{"formula": "cubic HoPdBi", "sg": "F4̄3m", "xc": "DFT (PBEsol)", "magnetic moment [μB per atom]": 1.23}
{"formula": "LaRuCo2", "sg": "R3m", "case": "(11-20) surface, 4.1 Å film", "xc": "hybrid DFT (HSE06)", "magnetic moment [μB per atom]": 1.10}
{"formula": "orthorhombic MnFe₃PdNi₅", "sg": "Pmm2", "xc": "DFT (r2SCAN)", "remark": "doubtful: it relaxed to a cell whose proportions differ from the given one's by over 8%", "magnetic moment [μB per atom]": 1.69}
{"formula": "cubic TaFe", "sg": "Pm3̄m", "case": "(110) surface, 8.6 Å slab", "xc": "DFT (PBEsol)", "magnetic moment [μB per atom]": 0.10}
{"formula": "CoNi", "case": "thin film exposing the (001) face, t_film ≈ 8 Å, surface ∥ parent {10-11}_hex", "xc": "OFR2", "magnetic moment [μB per atom]": 1.23}
{"formula": "tetragonal YFeSi", "sg": "P4/nmm", "case": "(100) surface, 10.0 Å slab", "xc": "DFT (PBEsol)", "magnetic moment [μB per atom]": 0.25}
{"formula": "monoclinic Ta₂VO₆", "sg": "C2/m", "xc": "Hartree-Fock", "magnetic moment [μB per atom]": 0.33}
{"formula": "trigonal Ca₂MnI₆", "sg": "P3̄1m", "case": "2D form, 2-layer stack", "xc": "hybrid DFT (HSE06)", "magnetic moment [μB per atom]": 0.56}
{"formula": "monoclinic CaMn₂Bi₂", "sg": "P2₁/m", "xc": "DFT (PBEsol)", "remark": "not the ground state", "magnetic moment [μB per atom]": 1.35}
{"formula": "hexagonal CrPdP", "sg": "P6̄2m", "case": "(101̄0) surface, 16.4 Å slab", "xc": "hybrid DFT (HSE06)", "magnetic moment [μB per atom]": 1.08}
{"formula": "tetragonal FeIn₂S₄", "sg": "I4̄2m", "case": "(101) surface, 9.9 Å slab", "xc": "hybrid DFT (HSE06)", "magnetic moment [μB per atom]": 0.57}
{"formula": "monoclinic VTaO₄", "sg": "P2₁/c", "case": "(010) surface, 7.0 Å slab", "xc": "DFT (PBEsol)", "magnetic moment [μB per atom]": 0.33}